{"compound": "RbSrCO3F", "space_group": "P-6m2", "system": "+2% biaxial strain in the (10-10) plane", "method": "DFT-r2SCAN", "lowest optical phonon at the zone centre (negative if imaginary) [cm⁻¹]": 79.66, "mean electronic relative permittivity": 2.284, "long-wavelength refractive index (mean over directions)": 1.511}
{"compound": "Sc4PdNi2Cu", "space_group": "R-3m", "system": "+4.5% shear strain between [0001] and [1-100]", "method": "DFT-r2SCAN", "lowest optical phonon at the zone centre (negative if imaginary) [cm⁻¹]": 68.20}
{"compound": "Mg4SiGeO8", "space_group": "F-43m", "method": "r2SCAN+D3(BJ)-ATM", "lowest optical phonon at the zone centre (negative if imaginary) [cm⁻¹]": 209.6, "mean electronic relative permittivity": 3.025, "long-wavelength refractive index (mean over directions)": 1.739, "birefringence (extraordinary less ordinary index)": 0.000}
{"compound": "K2CoF2Br2", "space_group": "C2/m", "system": "(001) in-plane biaxial strain of +2%", "method": "DFT-HSE06", "lowest optical phonon at the zone centre (negative if imaginary) [cm⁻¹]": 58.37}